First-principles data

1. Mn2PtPd5 (space group P4/mmm): PBEsol energy of formation -0.21 eV/atom
2. orthorhombic Na$_2$SnO$_2$ (space group #19): PBEsol energy of formation -1.44 eV/atom
3. trigonal ordered Ge$_{0.4}$Si$_{0.6}$C (space group #156): PET-OMat-S (machine-learned potential) energy of formation 0.01 eV/atom
4. orthorhombic ordered Sn$_{0.25}$Ge$_{0.125}$Si$_{0.625}$ (space group #35): PET-OMat-S (machine-learned potential) energy of formation 0.12 eV/atom
5. vacancy-ordered double perovskite Rb$_2$SnBr$_6$ (space group #225): SevenNet-l3i5+D3(BJ) (machine-learned potential) energy of formation -1.47 eV/atom
6. rhombohedral AuBiPI (space group #160): PET-OMat-S (machine-learned potential) (remark: doubtful: it relaxed to a cell whose proportions differ from the given one's by over 8%) energy of formation -0.06 eV/atom
7. cubic SnSe (space group #216): rev-vdW-DF2 energy of formation -0.16 eV/atom; vs lab value: SnSe (Pnma): formation enthalpy -92 kJ/mol (298 K)
8. 2H-CdI2 (space group P-3m1): PBE+D3(BJ) energy of formation -0.86 eV/atom; vs lab value: formation enthalpy -204 kJ/mol (CdI2 type)
9. MgCu3S2Se2 (space group P3m1): SCAN (remark: doubtful: it includes the strain energy of another functional's geometry) energy of formation -0.44 eV/atom
10. InAl2P3 (space group P3m1): PBEsol energy of formation -0.43 eV/atom
11. Pb2Sb2Te5 (space group Cm): PBE (remark: doubtful: it includes the strain energy of another functional's geometry) energy of formation -0.18 eV/atom
12. tetragonal CaMgH$_4$ (space group #123): PBEsol energy of formation -0.34 eV/atom
13. CeLaFe2Si2 (space group P4mm): MS2 (remark: doubtful: it includes the strain energy of another functional's geometry) energy of formation -0.50 eV/atom
14. tetragonal TlNaBa$_2$I$_6$ (space group #123): r2SCAN (remark: doubtful: it includes the strain energy of another functional's geometry) energy of formation -1.56 eV/atom
15. Ba3ZrTi2O9 (space group P4mm): r2SCAN energy of formation -3.50 eV/atom
16. monoclinic In$_2$GaAlN$_4$ (space group #6): LDA (remark: doubtful: it includes the strain energy of another functional's geometry) energy of formation -0.65 eV/atom
17. Al7As6Sb (space group R3m): PET-OMAD-S (machine-learned potential) energy of formation -0.37 eV/atom
18. tetragonal ordered CsCl$_{0.5}$Br$_{0.5}$ (space group #99): PBE energy of formation -1.91 eV/atom
19. CdS (space group R3m): PET-MAD-S 1.6 (machine-learned potential) energy of formation -0.83 eV/atom; vs lab value: CdS (α, wurtzite, P63mc): formation enthalpy -34.5 kcal/mol (298 K)
20. Li2AuP (space group Cmcm): PET-OMAD-S (machine-learned potential) energy of formation -0.58 eV/atom
21. ScInGa2O6 (space group R3): PBE (remark: doubtful: it includes the strain energy of another functional's geometry) energy of formation -2.13 eV/atom
22. tetragonal SrAl$_2$ZrO$_6$ (space group #123): LAK (remark: doubtful: it includes the strain energy of another functional's geometry) energy of formation -3.26 eV/atom
23. SnGe3O8 (space group C2/m): SevenNet-l3i5 (machine-learned potential) energy of formation -1.58 eV/atom
24. tetragonal Mg$_2$YCP (space group #99): r2SCAN energy of formation -0.63 eV/atom
25. rhombohedral Li$_2$ZrTeO$_6$ (space group #146): r2SCAN energy of formation -2.37 eV/atom
26. monoclinic In$_5$GaP$_6$ (space group #6): PBE energy of formation -0.26 eV/atom
27. cubic Zr$_3$GeO$_8$ (space group #215): PBEsol energy of formation -3.10 eV/atom
28. monoclinic Cd4SSeTe2 (space group Pm): PW91 (remark: doubtful: it includes the strain energy of another functional's geometry) energy of formation -0.54 eV/atom
29. orthorhombic WTeO$_6$ (space group #59): LDA (remark: doubtful: it includes the strain energy of another functional's geometry) energy of formation -1.56 eV/atom
30. cubic NaBaIn$_3$P$_4$ (space group #215): MACE-MPA-0+D3(BJ) (machine-learned potential) energy of formation -0.20 eV/atom
31. trigonal PtWS$_2$Te$_2$ (space group #156): PBE (remark: doubtful: it includes the strain energy of another functional's geometry) energy of formation -0.23 eV/atom
32. orthorhombic Ru$_3$NiSi$_8$ (space group #65): PET-OMat-S (machine-learned potential) energy of formation -0.32 eV/atom